{"compound": "orthorhombic intermetallic Nb₅Cu", "space_group": "Cmmm, #65", "method": "MACE-MPA-0 (machine-learned potential)", "energy of formation [eV per atom]": 0.04}
{"compound": "orthorhombic zinc antimonide (ZnSb₂)", "space_group": "Pna2₁, #33", "method": "DFT (r2SCAN)", "energy of formation [eV per atom]": -0.08}
{"compound": "rhombohedral tantalum vanadium carbide (Ta₂V₂C₃)", "space_group": "R3m, #160", "method": "DFT (r2SCAN)", "energy of formation [eV per atom]": -0.59}
{"compound": "W2S3O3", "space_group": "C2/m", "method": "DFT (LDA)", "remark": "doubtful: it includes the strain energy of another functional's geometry", "energy of formation [eV per atom]": -1.27}
{"compound": "ScTiRuFe", "space_group": "F-43m", "method": "DFT (PBEsol)", "energy of formation [eV per atom]": -0.42}
{"compound": "orthorhombic Hf₃MoCN₃", "space_group": "Amm2, #38", "method": "MACE-MPA-0 (machine-learned potential)", "energy of formation [eV per atom]": -1.30}
{"compound": "orthorhombic Cs₂P₂S₅O", "space_group": "Imm2, #44", "method": "MACE-MPA-0+D3(BJ) (machine-learned potential)", "energy of formation [eV per atom]": -1.06}
{"compound": "trigonal ReSSe", "space_group": "P3m1, #156", "method": "optB86b-vdW", "remark": "doubtful: it includes the strain energy of another functional's geometry", "energy of formation [eV per atom]": -0.24}
{"compound": "rhombohedral cadmium zirconium nitride (CdZrN₂)", "space_group": "R-3m, #166", "method": "DFT (PBEsol)", "energy of formation [eV per atom]": -0.80}
{"compound": "HfSb2", "space_group": "I4/mcm", "method": "DFT (PBEsol)", "energy of formation [eV per atom]": -0.47}
{"compound": "Hg3CdSeTe3", "space_group": "Pmm2", "method": "DFT (PBEsol)", "energy of formation [eV per atom]": -0.21}
{"compound": "trigonal tantalum niobium molybdenum carbide (Ta₄NbMoC₃)", "space_group": "P3m1, #156", "method": "r2SCAN+SOC", "energy of formation [eV per atom]": -0.62}